{"compound": "ZrCl4 adsorbed on bare WC(0001), ending in W", "system": "coverage 1.14 per nm², intact", "method": "r2SCAN+rVV10", "remark": "partly dissociated, with a bond stretched by over 18%; at best metastable, as a reacted form is lower in r2SCAN+rVV10", "d_min(Zr_ads-W_surf) [Å]": 2.83, "d_min(Cl_ads-W_surf) [Å]": 2.56, "largest Zr-Cl bond length change upon adsorption [Å]": 0.503}